Crystal  Space group  Theory  Result  experimental value
In₂(CN₂)₃  R3̄c  DFT-r2SCAN  high-frequency relative permittivity 3.82; wavenumber of the lowest optical phonon at the Γ point 55 1/cm; highest phonon frequency at Γ with the non-analytical term correction 2261 1/cm; frequency of the softest polar mode 143 1/cm; static birefringence Δn(0) 1.27  -
K₄HfTe₃Cl₂  Cmcm  DFT-r2SCAN  high-frequency relative permittivity 5.73  -
SrV₂O₆  C2/m  DFT-r2SCAN  high-frequency relative permittivity 3.74  -
LiAsF₆  R3̄  DFT-r2SCAN  high-frequency relative permittivity 1.99; wavenumber of the lowest optical phonon at the Γ point 106 1/cm; highest phonon frequency at Γ with the non-analytical term correction 753 1/cm  -
WOBr₃  C2/m  DFT-r2SCAN  high-frequency relative permittivity 6.29  -
sulvanite Cu₃VS₄  P4̄3m  DFT-r2SCAN  high-frequency relative permittivity 7.00  -
CoP₂  P2₁/c  DFT-PBEsol  high-frequency relative permittivity 23.38; wavenumber of the lowest optical phonon at the Γ point 162 1/cm; highest phonon frequency at Γ with the non-analytical term correction 497 1/cm; average Born effective charge of Co -5.54 e; maximum refractive index n over all polarization directions 4.91  -
Li₃AlW₂O₉  P3c1  DFT-r2SCAN  high-frequency relative permittivity 4.75; wavenumber of the lowest optical phonon at the Γ point 85 1/cm; highest phonon frequency at Γ with the non-analytical term correction 935 1/cm; mean wavenumber of the polar vibrational modes 157 1/cm  -
Li₂BiInS₄  P2/m  DFT-r2SCAN  high-frequency relative permittivity 7.42; wavenumber of the softest optical phonon 56 1/cm; highest phonon frequency at Γ with the non-analytical term correction 353 1/cm; maximum refractive index n over all polarization directions 2.86; average Born effective charge of In 3.54 e  -
V₂O₅  C2/m  DFT-r2SCAN  high-frequency relative permittivity 5.28  V2O5 (Pmmn): electronic permittivity 4
phenakite-type LiAlGeO₄  -  DFT-r2SCAN  high-frequency relative permittivity 2.68  -
LaYO₂Se  P3m1  DFT-r2SCAN  high-frequency relative permittivity 5.15; wavenumber of the lowest optical phonon at the Γ point 117 1/cm; highest phonon frequency at Γ with the non-analytical term correction 553 1/cm  -